Calculated properties

With HSE06, we obtain for the (010) surface of La6GeTe3S2 (space group C2/m) (6.4 Å film) a DOS near EF (about ±0.2 eV) of 0.353 states/eV per atom.
With HSE06, we obtain for the PdPb2 (100) surface (space group No. 140) (10.3 Å slab) (remark: doubtful) a DOS near EF (about ±0.2 eV) of 0.513 states/eV per atom.
With r2SCAN, we obtain for the Pd2InSb (001) surface (space group No. 14) (6.1 Å slab) a DOS near EF (about ±0.2 eV) of 0.329 states/eV per atom.
Calculations on the Hf6NiSe2 (10-10) surface (space group No. 189) (19.0 Å slab) with PBEsol yield a DOS near EF (about ±0.2 eV) of 0.793 states/eV per atom.
Calculations on Nb3CN2 (space group No. 189) with N12 yield a DOS near EF (about ±0.2 eV) of 0.465 states/eV per atom.
With PBEsol, we obtain for the (11-20) surface of Cr4InAlC2 (space group P-6m2) (5.7 Å film) a DOS near EF (about ±0.2 eV) of 0.827 states/eV per atom, a spin polarization near EF of 29.29 % and a maximum local spin moment of 1.901 μ_B.
Calculations on a (100) film of YMnFeGe2 (about 8 Å thick, with Cu for the outermost Mn) with HSE06 yield a DOS near EF (about ±0.2 eV) of 0.339 states/eV per atom, a spin polarization near EF of -30.59 % and a maximum local spin moment of 3.587 μ_B.
Calculations on the Sr2LaAg6 (10-10) surface (space group No. 191) (7.1 Å slab) with HSE06 (remark: doubtful) yield a DOS near EF (about ±0.2 eV) of 0.476 states/eV per atom.
With r2SCAN, we obtain for SrCo2GeP (space group No. 107) a DOS near EF (about ±0.2 eV) of 0.462 states/eV per atom.
Calculations on Pt2CuIn (space group No. 139) with r2SCAN yield a DOS near EF (about ±0.2 eV) of 0.267 states/eV per atom and a mean carrier speed at the Fermi energy of 9.998 10⁵ m/s.
With PBEsol, we obtain for a slab cut parallel to the (001) plane of ZrAg4 (~14 Å thick ({110} of the parent cubic lattice), outermost Ag replaced by Cd) a DOS near EF (about ±0.2 eV) of 0.653 states/eV per atom.
With r2SCAN+SOC, we obtain for the TiNb (110) surface (space group No. 123) (7.2 Å slab) a DOS near EF (about ±0.2 eV) of 1.641 states/eV per atom.